Simulation summary

CdInGaSe2Te2 (C2) by HSE06 hybrid DFT -> volume 31.6 Å³/atom
Mg₂VI₆ (P3̄1m, trigonal) by vdW-DF2 -> calculated band gap 1.53 eV